Simulation summary

CsScS$_2$ in P6$_3$/mmc, #194, -4.5% uniaxial strain along [1-100] by vdW-DF3-opt2 => calculated energy band gap 1.26 eV
sinoite (disilicon dinitride oxide) by SCAN => calculated E$_g$ (direct) 5.567 eV